Calculated properties

compound, space group, case, functional, remark, quadrupole coupling eQVzz/h of ⁶⁹Ga [MHz], net spin on the atom (in its Voronoi cell) [electrons]
wurtzite gallium mononitride, P6_3mc, "Ca-for-Ga substitution complexed with an Al-for-Ga substitution, charge +1, spin 1, about C1 symmetry, nucleus: Ga with 4 N at 1.91 to 1.98 Å, 4.07 Å from the atom with the most spin", PBEsol on HSE06 geometries, -, 14.9, 0.000
β-gallium sesquioxide, C2/m, "C at an interstitial site, charge +1, spin 1/2, about C1 symmetry, nucleus: Ga with 6 O at 1.91 to 2.10 Å, 2.76 Å from the atom with the most spin", PBEsol on HSE06 geometries, this charge is never the stable one, 14.4, 0.011